ωB97M-V//ωB97X-D3(BJ) run on gas-phase dissociative ionization e⁻ + SiMe3(NC4H8) → SiMe3 + NC4H8⁺ (rearranged) + 2 e⁻, ligand: pyrrolidino (remark: not checked against measurements) finished: thermochemical onset at 0 K = 9.31 eV
r2SCAN+rVV10 run on amorphous SiBCN (hydrogen content 8 at.%, cell composition Si₂₈B₂₄N₅₄C₈H₁₀), one triplet O2 molecule, energetically preferred site in one glass model, centered 2.52 Å from the nearest atom of the unperturbed network, closest approach O–H at 2.30 Å (remark: not checked against measurements; the glass is a bond-switching model; the search can miss sites where the gas takes an electron or reacts) finished: solution energy (relative to the free gas, negative if bound) = -0.31 eV, ZPE term in the dissolution energy = 0.02 eV